r²SCAN, averaged at 300 K gives NaSr$_2$SbO (P4/mmm, no. 123) a mean hole effective mass m$_h$* of 0.21 m0.
a calculation of effective masses (r²SCAN on HSE06+D3's structure, without spin-orbit coupling) predicts that SiSbH (Cmc21) has a mean hole effective mass m$_h$* of 0.41 m0, a DOS effective mass of electrons m$_{de}$ of 0.32 m0, a m*$_e$ along the lightest axis of 0.17 m0, a m*$_e$ along the heaviest axis of 0.67 m0, an interband spacing to the next-higher band at the electron band edge of 1.58 eV and a valence-band DOS effective mass of 1.20 m0.
r²SCAN, averaged at 300 K gives SmMn$_3$Sb$_3$ (Cmcm, no. 63) a mean hole effective mass m$_h$* of 0.74 m0.
r²SCAN+rVV10, averaged at 300 K predicts that YSc$_2$Se$_3$Cl$_3$ (P2/c, no. 13) has a mean hole effective mass m$_h$* of 0.65 m0.
r²SCAN+U, averaged at 300 K gives MgAlCrO$_4$ spinel (Imma, no. 74) a mean hole effective mass m$_h$* of 3.45 m0.
a calculation of effective masses (r²SCAN on HSE06's structure, without spin-orbit coupling) predicts that RaBaS2 (R-3m) has a mean hole effective mass m$_h$* of 1.00 m0, a DOS effective mass of electrons m$_{de}$ of 1.09 m0, a m*$_e$ along the lightest axis of 0.46 m0, a m*$_e$ along the heaviest axis of 0.46 m0, an interband spacing to the next-higher band at the electron band edge of 3.31 eV and a valence-band DOS effective mass of 4.16 m0.
r²SCAN, averaged at 300 K predicts that InSnTeI (Pmn2$_1$, no. 31) has a mean hole effective mass m$_h$* of 0.43 m0.
r²SCAN, averaged at 300 K predicts that Cs$_2$SnI$_6$ (Fm$\bar{3}$m, no. 225) has a mean hole effective mass m$_h$* of 1.305 m0.